Simulation summary

Formula  Case  Functional  Remark  Result
Bi at the bcc Mo Σ13 (510)[001] symmetric tilt boundary  one solute atom per 0.76 nm²  r²SCAN  only its sign was checked against measurements  solute-induced change in the work of separation per solute atom in the Rice-Wang model, lowest-energy site on either fracture surface (negative = embrittling) -2.83 eV; change in ideal work of separation per area, solute in its most stable free-surface site on either side -0.60 J/m^2
Hf at the (10-12)[1-210] symmetric tilt grain boundary in hcp Ru  one solute atom per 0.69 nm²  r²SCAN  only its sign was checked against measurements  solute-induced change in the work of separation per solute atom in the Rice-Wang model, lowest-energy site on either fracture surface (negative = embrittling) -0.24 eV; change in ideal work of separation per area, solute in its most stable free-surface site on either side -0.06 J/m^2
Br at the Σ5 (310)[001] symmetric tilt grain boundary in fcc Cu  one solute atom per 0.81 nm²  RPBE  only its sign in r2SCAN was checked against measurements  Rice-Wang change in work of separation per solute atom, solute left in its as-cleaved position (negative if embrittling) -2.87 eV